First-principles data

| Compound | System | Method | Remark | Result |
|---|---|---|---|---|
| vacant O site near the interface of orthorhombic-phase Hf0.5Zr0.5O2(100) on amorphous SiO2 | 3.0 Å into the orthorhombic Hf0.5Zr0.5O2 from interface 1, at a site bonded to 2 Hf + 2 Zr | DFT (r2SCAN) | one site in one model; a nearby site is lower; a lower state of another sort isn't counted; the same calculation in HSE06 missed its lab check | effective correlation energy U (charge +1) 0.13 eV |
| HCHO adsorbed on the bare (111) facet of Rh | coverage 1.01 per nm², intact | vdW-DF2 | the same calculation in r2SCAN+rVV10 missed its lab check | adsorption energy (negative if bound) -0.58 eV |
| reaction cyclo[C(CC)CCCHCHCH]* → cyclo[C(C)CCCHCHCH]* + C* on Ru(10-15) | - | RPBE//rev-vdW-DF2 | not checked against measurements | reaction energy (each species adsorbed separately) -0.08 eV |
| MoO(OH)Br2(ads) → MoO2Br2(ads) + H(ads) on Si-terminated tetragonal MoSi2(112) | - | harmonic transition-state theory on r2SCAN+rVV10//rev-vdW-DF2 | the same calculation in rev-vdW-DF2 missed its lab check on barriers; the surface itself rearranges; the saddle is mainly another motion than the bond's breaking; further bonds break past the saddle | log10 of the forward rate constant in s⁻¹ (200 °C) 1.3; log10 of the forward rate constant in s⁻¹ (300 °C) 3.3; log10 of the forward rate constant in s⁻¹ (400 °C) 4.8; log10 of the backward rate constant in s⁻¹ (300 °C, per site at unit coverages) 2.2 |